DFT results

r2SCAN+U gives Fe4Ti2O9 (No. 9) a first-neighbor distance r(Ti–O) of 1.82 Å and a first-neighbor distance r(Fe–O) of 1.94 Å.